Calculated properties

Q: What does r²SCAN+rVV10 give for SrF₂ (110)/Ca₂GeO₄ (100), fit 2?
A: The interfacial work of separation is 0.780 J/m^2, the shortest interatomic distance across the interface is 2.28 Å and the interfacial dipole is -0.0438 eV.